Computed values

MoPt<sub>2</sub>Se<sub>6</sub> (C2/m) by rev-vdW-DF2 → net spin moment 0.17 μ_B/atom
Fe<sub>3</sub>Si (Fm-3m) by r²SCAN+SOC → net spin moment 1.64 μ_B/atom; vs observed: saturation moment per atom 1.2 μB (DO3, extrapolated to 0 K)
Au<sub>4</sub>Mo (C2/m) by r2SCAN → net spin moment 0.00 μ_B/atom
Mn2Fe2Pd3 (Imm2) by r2SCAN (remark: doubtful: it relaxed to a cell whose proportions differ from the given one's by over 8%) → net spin moment 2.07 μ_B/atom